* F on N's site in a stack of amorphous HfO2 between TiN(001) electrodes with 5.2 more O per nm², in the electrode's outer plane at interface 1, at a site bonded to 1 Hf + 5 Ti, 8.6×10¹³ per cm²: HSE06 (remark: one site in one model; includes another atom's leaving its site; another form of the defect shifts it differently; includes a wider rearrangement of the stack; only its sign was checked against measurements) change in n-type Schottky barrier height, ΔSBH_n (positive with rising EWF) -0.52 eV